First-principles data

DFT (LDA) predicts that Ta,N-codoped monoclinic HfO2 (P21/c) with Ta on 12.5% of cation sites and N on 6.25% of anion sites (zero pressure, one Hf28Ta4O60N4 SQS) has a direction-averaged clamped-strain static permittivity of 18.9, a smallest principal value of ε_r^S (static) of 15.2, an intermediate principal clamped static permittivity ε^S of 20.4 and an ε_max^S (static, largest principal value) of 21.0.

DFT-r2SCAN predicts that an antimony substitutional on boron in zinc-blende BP (F-43m) (defect charge of +2) has an onsite force constant Φ_ii of the antimony atom along any direction of 24.0 eV/Å².

rev-vdW-DF2 predicts that surface decomposition of MoOI2* to MoOI* + I* on the Si termination of Mo3Si(110) (remark: this method puts whole depositions too far uphill) has an energy of reaction with all species adsorbed separately of 0.27 eV.

DFT-HSE06 gives Fe on Si's site in 4H-SiC (P63mc) (4H polytype, charge +2, spin 1, on the hexagonal site of Si, about C3v symmetry, nucleus: Si with 4 C at 1.88 to 1.89 Å, 5.33 Å from the atom with the most spin, mean of 9 alike) (remark: may be spin-contaminated; the isotropic part lacks core polarization) an isotropic hyperfine constant a(²⁹Si) of -1.53 MHz and an anisotropic HF interaction constant b for ²⁹Si (defined by A∥ = a + 2b) of -0.13 MHz.

ωB97X-D3(BJ) gives gaseous IrO2(OH)2⁻ (singlet, anion of: dihydroxodioxoiridium) a Hirshfeld charge on Ir of 0.38 e, a Hirshfeld net atomic charge of each oxygen atom bonded only to the central iridium atom of -0.34 e and a Hirshfeld charge per hydroxo ligand of -0.35 e.

r2SCAN+rVV10 gives polar orthorhombic (Pca21) HfO2 with Sr on 3.12% of the cation sites and compensating vacancies on 1.56% of the O sites ((001) film at -1% biaxial strain, one quasi-random Hf31SrO63 cell) a unit-cell volume per cation site of 32.90 Å3, an average anion off-centring along the polar direction, relative to the fluorite sites of 0.290 Å and a mean in-plane stress (tensile positive) of -4.8 GPa.

r2SCAN + defect scattering theory gives Cl on Ca's site in Al4Ca (I4/mmm) (remark: not checked against measurements) an average residual resistivity per at.% over crystal directions, dilute limit of 10.3 μΩ cm per at.%, a residual resistivity increase per at.% of defects along [100], dilute limit of 5.40 μΩ cm per at.% and a residual resistivity increase per at.% of defects along [001], dilute limit of 20.1 μΩ cm per at.%.

r2SCAN+rVV10 gives Ru(0001), with a quarter layer of O in hcp hollows (2×2), after adsorbing 15.9 Cl per nm² (1.01 nm² cell) (remark: a rebuilt layer, which a real surface needn't reach) an average Bader charge, before surface modification, on surface Ru atoms that receive 1 added Cl of 0.20 e, a mean net atomic charge (Bader) after modification, surface Ru with 1 added Cl neighbours of 0.42 e, a ⟨d⟩ before modification (intact back bonds to O and Ru, surface Ru receiving 1 added Cl) of 2.598 Å and a ⟨d⟩ after modification (intact back bonds to O and Ru, surface Ru with 1 added Cl) of 2.595 Å.

DFT-r2SCAN predicts that a Ga atom (bonded to 4 O; to 5 O without the defect; 2.10 Å from the defect) at an O vacancy (charge 0; the missing O was bonded to 2 Ga and 1 Zn; nearest metals Ga at 1.4 Å, Zn at 1.4 Å, Ga at 2.1 Å, Zn at 3.5 Å and Zn at 3.6 Å) in amorphous InGaZnO4 (cooled at 3 K/ps) (remark: such values missed their lab check; a learned potential made the glass) has a C_Q (e²qQ/h) of ⁷¹Ga of -24.5 MHz and a quadrupolar asymmetry parameter η_Q of 0.40.

r2SCAN-D4/SMD//B3LYP-D4 with no outer waters and a literature proton hydration energy gives the reaction C10H17N2O8⁺(aq) ⇌ C10H16N2O8(aq) + H⁺(aq) (ligand, in any protonation state: ethylenediaminetetraacetate) (remark: the same calculation in ωB97M-V/SMD missed its lab check; the method's mean absolute error on like measurements is 3.4 log units) an acid dissociation exponent at 25 °C of 1.1.

B3LYP-D4/C-PCM with no outer waters predicts that the aqueous species Cu(C4H5NO4)(H2O)⁻ (T-shaped, singlet, ligand bound by 1 amine N and 1 carboxyl O; ligand, in any protonation state: L-aspartate) has a length of the bond between Cu and the amine N of the ligand of 1.960 Å, a r(Cu–O_carboxyl) of 2.202 Å and a Cu–O distance to the aqua ligand of 1.981 Å.

DFT-r2SCAN gives an O atom (bonded to 3 Ga; 3.11 Å from the defect) at interstitial H (charge +1; as a hydroxyl; nearest metals Ga at 2.4 Å, Ga at 2.5 Å, Ga at 2.6 Å, Ga at 2.6 Å and Ga at 2.7 Å) in amorphous Ga2O3 (remark: not checked against measurements; a learned potential made the glass; without the cell's charged background, about 0.2 eV higher per unit of positive charge; with the core hole its sign may differ) an initial-state O 1s core-level binding energy shift relative to the O average in the defect-free film of 0.11 eV and an O 1s BE shift (initial state only, same atom, defective minus pristine) of 0.13 eV.

PBE0-D3(BJ)/SMD//B3LYP-D4 predicts that the oxidation reaction between aqueous ethaneperoxoic acid and the silicon-germanium bond of Si(OSiH3)2(GeH3)-GeH3 (cluster representation of SiGe with its native oxide on top) (explicit solvation by 3 extra waters, 1 molar etchant, oxidation in more than one elementary step) (remark: this method missed its lab check; in ωB97M-V/SMD it lies below a neighboring minimum, so is no barrier from that side) has a relative Gibbs energy of TS1 (Si-O bond forming and H transfer, 25 °C, separated reactants taken as zero) of 63.7 kJ mol⁻¹.

PBE0-D3(BJ)//ωB97X-D3(BJ) predicts that the reaction CHFBrI(g) + e⁻ → CHFI⁺(g) + Br(g) + 2e⁻ has a thermodynamic threshold energy at 0 K of 10.87 eV.

DFT-PBEsol gives a single Cu adatom on Cu(100) with Pb in a quarter of its top layer (remark: not checked against measurements; the adatom is metastable, as it's lower once it enters or rearranges the surface; the added element's arrangement is assumed) an E_a for hopping along the fast-diffusion direction of 0.459 eV and an adatom–substrate atom exchange barrier of 0.322 eV.

DFT-r2SCAN gives the O atom (of those within 4 Å) whose 1s level changes most at an O vacancy holding one H (charge -1; with two electrons trapped on metals) in amorphous mixed oxide of indium, gallium and zinc in the atomic proportions 3:2:1 (remark: such values missed their lab check; a learned potential made the glass; most sites may ionize in a larger cell; some sites include a lasting rearrangement of the glass; most sites are probably less stable than at charge +1) an average absolute ¹⁷O quadrupole coupling constant C_Q for 6 sites of 3.47 MHz, a smallest absolute ¹⁷O quadrupole coupling constant C_Q among 6 sites of 2.46 MHz, an upper end of the range of ¹⁷O C_Q magnitudes across 6 sites of 4.97 MHz and a standard deviation (1σ) of the magnitude of the ¹⁷O quadrupolar coupling constant C_Q over 6 sites of 1.06 MHz.